## quartz-type GeO2, point defect N_{O}, lowest-energy configuration for each charge state
HSE06 results
remark: the supercell may bias an open shell's anisotropy; not checked against measurements
defect level E(0/-1) − E_v, hydrostatic strain with ΔV/V₀ = -1.5%: 3.529 eV
defect level E(0/-1) − E_v, hydrostatic strain with ΔV/V₀ = +1.5%: 3.528 eV
Fermi level above E_V at which the stable charge state changes between 0 and -1, with -2% biaxial strain in the (001) plane: 3.518 eV
Fermi level above E_V at which the stable charge state changes between 0 and -1, with +2% biaxial strain in the (001) plane: 3.512 eV
defect level E(0/-1) − E_v in the most stable orientation, uniaxially stressed along [100] to -1% strain: 3.531 eV
defect level E(0/-1) − E_v in the most stable orientation, uniaxially stressed along [100] to +1% strain: 3.533 eV

## an isolated pair of neutral Sn and Ta atoms, lowest electronic state found, relative to the separate atoms
scalar-relativistic LDA results
remark: not checked against measurements
interatomic potential energy U(r) at r = 0.9 Å: 433.0 eV
interatomic potential energy U(r) at r = 1 Å: 272.9 eV

## C2H4 on Al/Co-terminated CoAl(110)
rev-vdW-DF2 results
remark: this method missed its lab check on binding energies
Gibbs free energy change on adsorption (harmonic) at 200 °C and 10 Pa: -0.16 eV
Gibbs free energy change on adsorption (harmonic) at 300 °C and 10 Pa: 0.09 eV
Gibbs free energy change on adsorption (harmonic) at 400 °C and 10 Pa: 0.35 eV

## Al3Ir (P6_3/mmc), point defect O_{i}
RPBE + defect scattering theory results
remark: not checked against measurements; the lattice has imaginary phonons in one or more functionals
average residual resistivity per at.% over crystal directions, dilute limit: 17.1 μΩ cm per at.%

## aqueous cleavage of the Si-Si bond of SiH3-SiH3 (a cluster model of silicon) by F⁻, 3 extra explicit H2O, [etchant] = 1 M, associative pathway
LC-ωPBE-D3(BJ)/SMD//B3LYP-D4 results
remark: this method missed its lab check; no saddle was found, so a constrained structure stands in for it; in ωB97M-V/SMD it lies below a neighboring minimum, so is no barrier from that side
ΔG‡ of TS2 (Si–Si scission, 25 °C) measured from the separated reactants: 105.0 kJ mol⁻¹

## gas-phase electron-impact dissociative ionization e + MoFCl3 → MoFCl2⁺ + Cl + 2e
B2GP-PLYP-D3(BJ)//ωB97X-D3(BJ) results
remark: not checked against measurements
0 K thermochemical limit for the reaction: 12.43 eV

## interstitial H in amorphous In-Ga oxide (In:Ga = 2:1), 180-atom sample no. 1
r²SCAN + transition-state theory results
remark: a learned potential made the glass; not checked against measurements
H/D diffusivity ratio, D_H/D_D, at 100 °C: 3.1
H/D diffusivity ratio, D_H/D_D, at 200 °C: 2.3
H/D diffusivity ratio, D_H/D_D, at 300 °C: 2.0
H/D diffusivity ratio, D_H/D_D, at 400 °C: 1.8

## ZnInGaO4 (R3m), point defect Ta_{In}, ordered structure, +2 charge state, defect concentration 1×10²⁰ cm⁻³, 300 K, RTA, electron-phonon scattering neglected
HSE06 (partly with r²SCAN force constants) + T-matrix and Boltzmann transport results
remark: the same calculation in r2SCAN missed its lab check on dopants that give free carriers; the defect's scattering is probably a little low; the real, disordered material conducts heat much less well
phonon frequency at 50% cumulative lattice thermal conductivity: 1.4 THz
phonon mean free path (MFP) at which cumulative κ reaches 50% of the total: 230 nm

## ordered Ge0.25Si0.75 (P-4m2), point defect H_{Ge}, ordered alloy
r2SCAN results
number of unpaired electrons in the 0 charge state: 1
number of unpaired electrons in the -1 charge state: 0.0
on-site magnetic moment of H in the 0 charge state, integrated over the PAW sphere: 0.00 μ_B

## clean Cu(111) surface, reaction Hf(NEtMe)4 → Hf(NEtMe)3* + NEtMe* (Hf(NEtMe)4 = tetrakis(ethylmethylamido)hafnium) at a full inhibitor layer of acetylacetone (enol) (bound by Hacac → C5H7O2* + ½ H2; 2.7 per nm²), less one molecule per cell,, 1.48 nm² supercell, gas pressure 10 Pa
transition-state theory on optB88-vdW//r²SCAN+rVV10 results
remark: not checked against measurements; an unconfirmed saddle; the inhibitors move aside, over an unknown barrier; with estimated vibrations
log10 of the rate constant from the adsorbed state in s⁻¹ at 250 °C: -2.6

## 4H-SiC, N_{C}–H_{i} center, 4H polytype, charge +1, spin 1/2, on the quasi-cubic site of C, about Cs symmetry, nucleus: Si with 4 C at 1.87 to 1.89 Å, 2.46 Å from the atom with the most spin
r²SCAN on HSE06 geometries results
remark: this charge is never the stable one
net spin within the atom's Voronoi cell: 0.006 electrons

## clean Ru(0001) surface, surface Ru atom (bonded to H and 9 Ru; level with the adsorbate-free surface's top heavy atom; one of 2 alike) beside reacted SiHMe3 (split into C3H9Si (on Ru) and H (on Ru)), surface concentration Γ = 0.99 nm⁻²
r²SCAN on r²SCAN+rVV10 geometries results
remark: other products may be lower
Q_Bader of Ru (ground state): 0.01 e
final-state Bader charge of Ru, including the core-hole charge: -0.27 e

## the gas-phase dissociative electron attachment e⁻ + CrO2Cl(NH2) → CrO2Cl + NH2⁻
PBE0-D3(BJ)//ωB97X-D3(BJ) results
remark: not checked against measurements; the double hybrid and the other functionals disagree
0 K thermochemical limit for the reaction: 2.26 eV

## polar orthorhombic ZrO2 (space group 29) with cation-site Sc at 6.25% and compensating O vacancies on 1.56% of the O sublattice, -3% biaxially strained (111) film, disorder represented by a single Zr30Sc2O63 SQS, concerted polarization flip along the tetragonal pathway
LDA results
remark: the same calculation in r2SCAN+rVV10 missed its lab check; real films switch at far lower fields
intrinsic switching field from the maximum slope of the energy path, forward: 8.7 MV/cm
intrinsic coercive field for backward switching, from the steepest slope of the energy path: 11.6 MV/cm

## amorphous indium-gallium oxide (1:1 In:Ga), In atom (neighbours O at 2.06, 2.07, 2.10 and 2.12 Å; nearest metal Ga at 3.18 Å; 2.13 Å from the defect) at an O vacancy (charge +1; the missing O was bonded to 2 In and 1 Ga; nearest metals Ga at 2.0 Å, In at 2.1 Å, In at 2.2 Å, Ga at 3.7 Å and In at 3.7 Å)
HSE06 on r²SCAN geometries results
remark: a learned potential made the glass; this form is never the stable one in HSE06
atomic s spin population ρ_s in the PAW sphere: 0.036 electrons
p-electron spin moment of the atom within its PAW sphere: 0.020 electrons
l = 2 spin population in the atom's PAW augmentation sphere: 0.009 electrons

## InMe3 adsorbed on Si(100)-(2×1), with one F on each dimer atom, coverage 0.85 per nm², reacted: split into InC2H6F (with F from the surface, unbound) and CH3 (on Si), 1 In-C bond opened
ωB97M-V//r²SCAN+rVV10 results
remark: not checked against measurements; other products may be lower
reactive adsorption energy E_ads vs. gas-phase adsorbate (more negative = stronger binding): -1.77 eV

## β-Si3N4(0001) (6.0 NH2/nm², 6.0 NH/nm²), surface N atom (bonded to 2 Si, and to Hf of the adsorbate; 1.4 Å below the adsorbate-free surface's top heavy atom) beside the adsorbed product of the step Hf-N-H* + WF6 → Hf-N-WF5* + HF (earlier: HfCl4 binds at N-H and loses Cl as HCl, then NH3 replaces the grafted group's Cl with NH2, releasing HCl (three times)), surface concentration Γ = 0.67 nm⁻²
r²SCAN+rVV10 results
remark: the product may have lower forms
minimum N–Si bond length: 1.70 Å
maximum bond distance r_max(N–Si): 1.72 Å
length of the N-Hf bond to the adsorbed species: 2.17 Å

## ordered Hf0.5Zr0.5O2 (Pc), point defect La_{Zr}, polar orthorhombic phase, alternating Hf/Zr (001) layers, charge state 0, S = 1/2, approximately C1 symmetry
r²SCAN on HSE06 geometries results
remark: a lower, rearranged state exists
total spin population on the Hf atoms: 0.00 electrons
total spin population on the La atoms: 0.03 electrons
total spin population on the O atoms: 0.99 electrons
total spin population on the Zr atoms: -0.02 electrons

## t-HfO2 (101) slab in vacuum (P42/nmc, 5 cation layers), indexing cell: 3.6 × 3.6 × 5.2 Å, adsorbate: O (as peroxide), coverage per face: 4 O per 45 Å² cell
r²SCAN+rVV10 results
remark: not checked against measurements; the film left that phase as it relaxed, and what it became depends on the search
cation interlayer distance d_1,2, counted from the higher-vacuum-level face: 3.111 Å
cation interlayer distance d_2,3, counted from the higher-vacuum-level face: 3.081 Å
cation interlayer distance d_3,4, counted from the higher-vacuum-level face: 3.085 Å
cation interlayer distance d_4,5, counted from the higher-vacuum-level face: 3.245 Å

## AlN(10-10), with one NH2 on each top Al and one H on each top N, band of the Al-N stretch of NH2 bonded to Al (mixed with the motion of the slab's own bonds; one mode per cell) at the reacting site after the step N-H* + Hf(NMe2)4 → N-Hf(NMe2)3* + HNMe2, 0.9 nm² cell
PBEsol results
remark: the product may have lower forms
mean bond distance of the stretching bonds: 1.842 Å

## SiCl2 adsorbed on hydroxylated monoclinic ZrO2(-111), with 4.5 bridging OH per nm², coverage 0.75 per nm², intact
r²SCAN+rVV10 results
remark: a bond of the surface opens
adsorption-induced deformation energy of the surface: 1.53 eV
E(adsorbate in adsorbed geometry) − E(relaxed free adsorbate): 0.27 eV
ΔE_int of the deformed adsorbate and slab: -4.38 eV
E_c^nl contribution to E_ads: -0.32 eV
ZPE change on adsorption: 0.06 eV
highest adsorbate harmonic frequency: 663 cm⁻¹

## tetragonal (P42/nmc) Hf0.5Zr0.5O2 with Ga on 12.5% of the cation sites and compensating vacancies on 3.12% of the O sites, clamped to the polar phase's (111) plane at -2% biaxial strain, in its own lowest orientation, one quasi-random Hf14Zr14Ga4O62 cell
r²SCAN+rVV10 results
remark: not checked against measurements; the tetragonal cell is distorted, and is tetragonal only on average
pseudocubic lattice parameter, shortest axis: 5.033 Å
intermediate pseudocubic lattice parameter: 5.063 Å
longest edge of the pseudocubic cell: 5.137 Å

## Mo-site Cu in the (112)[1-10] symmetric tilt GB of MoSi2 (C11b), areal solute density 2.44 atoms/nm²
r²SCAN + Landauer transport results
remark: this method missed its lab check on pure metals' clean boundaries; the functionals differ widely on the added resistance; may not be converged; sensitive to the cell, as the crystal has few channels
Δγ_GB (specific resistance change from the clean GB): 5.9 fΩ m²
RA: 20.7 fΩ m²
mean electron reflection probability: 72.9 %
Landauer–Büttiker conductance per unit area: 0.03518 ×10¹⁵ S/m²

## hydroxylated α-cristobalite SiO2(101) (4.9 OH/nm², single silanols), etch step (*O)3SiF + HBr(g) → (*O)2SiBrF + *OH (HBr breaking the Si-O back bond), computational cell spanning 1.63 nm² in the surface plane
r²SCAN+rVV10 results
highest occupied level of the slab relative to the vacuum level before reaction: -8.21 eV
lowest unoccupied orbital energy of the initial slab on the absolute vacuum scale: -1.53 eV
change in outward dipole moment per cell from the initial surface to the transition state: -0.25 e Å

## wurtzite InN (P63mc), interstitial Al, with chemical potentials relative to the elements of -3.06 eV for Al
r²SCAN with HSE06 band edges results
remark: an unsure finite-size correction; a lower state may be missing; not checked against measurements
formation energy E_f of the defect with charge +3 for a Fermi level at the top of the valence band: 0.63 eV
formation energy for E_F in the middle of the band gap: 1.65 eV

## sinoite (Si2N2O), C_{N}–V_{O} center, charge -1, atom: C with 3 Si at 1.75 to 1.76 Å, part of the defect
r²SCAN ΔSCF results
remark: such values missed their lab check
C 1s XPS chemical shift vs. C on the N site (q = -1): 0.11 eV
initial-state contribution to the C 1s core-level shift relative to substitutional C on the N site in charge state -1: 0.28 eV
final-state component of the C 1s CLS (vs. C_N with q = -1): -0.17 eV

## bare TiN(100), reaction [C2F3O2]* + Ru(tmm)(CO)3 → [C2F3O2]Ru(tmm)(CO)2* + CO (Ru(tmm)(CO)3 = tricarbonyl(trimethylenemethane)ruthenium) at a full inhibitor layer of CF3COOH (bound by CF3COOH → C2O2F3* + ½ H2; 5.6 per nm²), less one molecule per cell,, 1.78 nm² cell, gas at 10 Pa
transition-state theory on r²SCAN+rVV10 results
remark: not checked against measurements; from a constrained structure, not a true saddle; its electronic state is in doubt; with estimated vibrations
log10(A / s⁻¹) for the reaction from the adsorbed state at 250 °C: 11.3
log10 of the rate constant from the adsorbed state in s⁻¹ at 250 °C: -38.1

## oxygen vacancy (V_O) close to the interface between amorphous HfO2 and amorphous InGa3Zn2O8, at a depth of 6.3 Å in amorphous InGa3Zn2O8 from interface 1, with 2 Ga and 1 In nearest neighbors
TASK results
remark: one site in one model; shallow levels aren't counted; a nearby site is lower; a lower state of another sort isn't counted; a lower structure may be missing
preferred charge state for a Fermi level at the valence band top of amorphous InGa3Zn2O8: 2 e
defect charge state with the Fermi level at the conduction band edge of amorphous InGa3Zn2O8: 0.00 e

## (111) SrF2, reaction Sr* + 2 F* → Sr vacancy + SrF2(g) at a top Sr atom (originally bonded to 7 F), simulation cell with a 1.29 nm² cross-section parallel to the surface
rev-vdW-DF2//r²SCAN+rVV10 results
remark: not checked against measurements
desorption energy of the volatile etch product: 6.22 eV

## 4H-SiC (P63mc) doped with 7.6×10²⁰ cm⁻³ As (1.56% of the Si sublattice), periodic neutral impurity centers of 3m symmetry, pseudo-cubic site with a first shell of 4 C, pristine r2SCAN lattice vectors, non-SOC calculation
HSE06 on r²SCAN geometries results
remark: not checked against measurements; another form is close in energy, and other methods may prefer it
Fermi energy above the conduction band edge for jellium doping of the pure host to the same electron density: 0.291 eV

## (0001) surface of rhenium carrying 8.6 F per nm² on the terrace, etch step *ReF5 + *F → ReF6(g) (the Re is an adatom, and takes F from the terrace), simulation cell with a 1.05 nm² cross-section parallel to the surface
r²SCAN+rVV10 results
remark: not checked against measurements
E_rxn to the adsorbed product state: 1.46 eV
reaction energy to the adsorbed product in its most stable configuration found: 1.36 eV

## sapphire (Al2O3), point defect Sb_{Al}, overall spin moment 1 μB when the defect charge is -3, 0 μB when it is -4, metastable arrangement when it is -4
HSE06 results
remark: one charge is never the lowest (negative U); an unsure charge correction
generalized coordinate change ΔQ, charge states -3/-4: 2.86 amu^½ Å
largest shift in atomic position between the relaxed -3 and -4 charge states: 0.23 Å